First-principles data

| Crystal | Space group | Functional | Remark | ΔE_f [eV per atom] |
|---|---|---|---|---|
| ordered GaAs0.8Sb0.2 | I-4m2 | GGA-PBEsol | - | -0.3 |
| Ga2Al2As3Bi | Cmm2 | PET-OMAD-S (machine-learned potential) | - | -0.2 |
| ZnK2MgH4F2 | I4/mmm | GGA-PBEsol | - | -1.1 |
| Al3Sc2GaN6 | P3m1 | DFT-LDA | - | -1.6 |
| Mo3TiN4 | P-3m1 | HSE | - | -0.7 |
| LiCsTe | P4/nmm | DFT-LDA | - | -1.1 |
| LaNiAs | P63/mmc | r²SCAN | - | -1.2 |
| Al4BaGe2Si | P4/mmm | GGA-PBEsol | - | -0.2 |
| Al6CuRu2 | P-3m1 | PET-OMAD-S (machine-learned potential) | - | -0.2 |
| ordered Ca0.5Ba0.5Se | R-3m | r²SCAN | - | -2.3 |
| Pd4V5Ta | Cmmm | r²SCAN | - | -0.2 |
| HfZrPtSe6 | P3m1 | DFT-LDA | - | -1.0 |
| Cu2Ba | P6/mmm | GGA-PBEsol | - | 0.0 |
| Sn4Pt3 | C2/m | HSE | - | -0.6 |
| SnFeLa3 | P4mm | HSE | - | -0.2 |
| InAu4La | F-43m | r2SCAN+D3(BJ) | doubtful: it includes the strain energy of another functional's geometry | -0.5 |